With r2SCAN+rVV10, we obtain for ZrCl4 adsorbed on fluorinated α-Al2O3(0001), with 15.3 bridging F per nm² (coverage 0.73 per nm², intact) (remark: not checked against measurements) an adsorption energy (negative if bound) of -0.36 eV.

Calculations on MeSO3H adsorbed on amorphous SiO2 with 4.1 OH per nm² (coverage 0.69 per nm², intact) with r2SCAN+rVV10 (remark: this method missed its lab check; distant slab atoms move, so it may depend on the cell's size; one small patch, and a learned potential made the glass; the surface is metastable, as it has a lower form) yield an adsorption energy (negative if bound) of -1.20 eV.

With r2SCAN+rVV10, we obtain for Zr(NMe2)4 adsorbed on bare Si(100), with buckled dimers (p(2×2)) (coverage 0.85 per nm², intact) (remark: this method missed its lab check) an adsorption energy (negative if bound) of -4.44 eV.

Calculations on SiMe2Cl2 adsorbed on fluorinated monoclinic HfO2(-111), with 18.3 F per nm² (coverage 0.76 per nm², intact) with rev-vdW-DF2//r2SCAN+rVV10 (remark: not checked against measurements; the surface is metastable, as it has a lower form) yield an adsorption energy (negative if bound) of -0.44 eV.